LDA predicts that the (110) surface of GaPO4 (C2221) (9.7 Å film) has a surface energy of 0.96 J m⁻².

GGA-PBE predicts that a RbKLa₂Te₄(010) slab (No. 12) (7.1 Å slab) has a surface energy of 0.47 J m⁻².

GGA-PBE predicts that the (001) surface of CoPdSi2 (P21) (14.0 Å film) has a surface energy of 1.12 J m⁻².

GGA-PBE predicts that the (001) surface of cesium iodide (CsI) (No. 225) (3.8 Å slab) (remark: doubtful: it includes the strain energy of another functional's geometry) has a surface energy of 0.07 J m⁻².

MS2 predicts that the (100) surface of In2Al3As5 (Imm2) (6.2 Å film) (remark: doubtful: it includes the strain energy of another functional's geometry) has a surface energy of 0.78 J m⁻².

GGA-PBE gives an ordered PbS₀.₅Te₀.₅(112̄0) slab (No. 156) (8.6 Å slab) (remark: doubtful: it includes the strain energy of another functional's geometry) a surface energy of 0.23 J m⁻².

GGA-PBE predicts that a SrMg₂N₂(112̄0) slab (No. 164) (5.5 Å slab) has a surface energy of 1.40 J m⁻².

GGA-PBEsol predicts that a Pt₂Sn₃(0001) slab (No. 194) (13.0 Å slab) has a surface energy of 0.88 J m⁻².

GGA-PBE predicts that the (112̄0) surface of geikielite (magnesium titanate) (10.2 Å slab) has a surface energy of 1.23 J m⁻².

GGA-PBE gives the (001) surface of Hf5Te4 (I4/m) (7.6 Å film) a surface energy of 1.15 J m⁻².

r²SCAN+D4 predicts that the (110) surface of periclase (magnesium oxide) (10.5 Å slab) has a surface energy of 2.63 J m⁻². When MgO (Fm-3m) is measured, the mean surface energy is 1.04 J/m² (total surface energy, extrapolated to 0 K, heat of solution).

PET-OMAD-S (machine-learned potential) gives a HfPtSi(110) slab (No. 216) (10.8 Å slab) a surface energy of 2.16 J m⁻².

SevenNet-0 (machine-learned potential) gives a L12 WCo₃(111) slab (8.3 Å slab) a surface energy of 2.60 J m⁻².

MS2 predicts that an ordered In₀.₅Al₀.₅Sb(112̄0) slab (No. 160) (6.7 Å slab) (remark: doubtful: it includes the strain energy of another functional's geometry) has a surface energy of 0.58 J m⁻².

GGA-PBEsol gives the (010) surface of Sr3P4 (Fdd2) (8.6 Å film) a surface energy of 0.60 J m⁻².

PBE+D3(BJ) predicts that the (11-20) surface of CdZnS2 (P3m1) (5.9 Å film) (remark: doubtful: it includes the strain energy of another functional's geometry) has a surface energy of 0.54 J m⁻².

r²SCAN gives an ordered Cd₀.₅Hg₀.₅Te(112̄0) slab (No. 156) (9.2 Å slab) a surface energy of 0.17 J m⁻².

EAM (force field) gives an AgAl(112̄0) slab (No. 166) (8.9 Å slab) a surface energy of 1.09 J m⁻².

LDA gives a Ga₂GeSiO₇(010) slab (No. 8) (8.1 Å slab) (remark: doubtful: it includes the strain energy of another functional's geometry) a surface energy of 1.79 J m⁻².

LDA predicts that the (10-10) surface of InAlO3 (P63/mmc) (11.3 Å film) (remark: doubtful: it includes the strain energy of another functional's geometry) has a surface energy of 1.25 J m⁻².

SevenNet-l3i5 (machine-learned potential) gives an anti-CdCl2-type cesium oxide(112̄0) slab (10.3 Å slab) a surface energy of 0.24 J m⁻².

r²SCAN+rVV10 predicts that a rock-salt yttrium monosulfide(001) slab (13.8 Å slab) (remark: doubtful: it includes the strain energy of another functional's geometry) has a surface energy of 0.80 J m⁻².

PBEsol+D3(BJ) gives a LiBeAs(001) slab (No. 129) (18.2 Å slab) a surface energy of 0.75 J m⁻².

PET-OMat-S (machine-learned potential) predicts that the (11-20) surface of TiP-type HfP (P63/mmc) (9.1 Å film) has a surface energy of 1.66 J m⁻².